Simulation summary

crystal	case	method	shortest W–F bond length [Å]	greatest distance from W to a bonded F atom [Å]	tungsten–oxo bond distance [Å]	tungsten–hydroxide bond length [Å]	length of the W–O(aqua) bond [Å]
[WOF₃(OH)(H₂O)]⁻ dissolved in water	distorted Oh, 2S+1 = 2	B3LYP-D4/C-PCM with no outer waters	1.971	1.988	1.722	1.970	2.404